Within r²SCAN, H-decorated O vacancy near the interface of amorphous HfO₂ on amorphous InGaZnO₄ (a-InGaZnO₄ side of interface 1, d = 1.0 Å) (remark: one site in one model; includes a wider rearrangement of the stack; a lower structure may be missing; the passivant doesn't stay bonded at the defect; not checked against measurements) is found to have a binding energy of H relative to interstitial H at 5.8 Å into the amorphous InGaZnO₄, positive for bound, E_F at the a-InGaZnO₄ VBM of -0.06 eV, an E_B, positive when bound, relative to interstitial H 5.8 Å deep in amorphous InGaZnO₄, E_F at the centre of the amorphous InGaZnO₄ gap of -0.06 eV and an E_b (positive if bound) vs. interstitial H 5.8 Å into amorphous InGaZnO₄, E_F at the conduction band minimum of amorphous InGaZnO₄ of -0.06 eV.